First-principles data

* interstitial H in amorphous Sn-Zn oxide (Sn:Zn = 1:2), mean over sites: DD-PBE0 + transition-state theory with r²SCAN prefactors (remark: a learned potential made the glass; not checked against measurements; leaves out hops that are too fast for the theory, which lowers the mean) log10 of the lowest-barrier hop's rate per second (charge +1, the proton moves to another O, at 100 °C) 5.4, log10 of the lowest-barrier hop's rate per second (charge +1, the proton moves to another O, at 250 °C) 7.6, log10 of the lowest-barrier hop's rate per second (charge +1, the proton moves to another O, at 400 °C) 8.7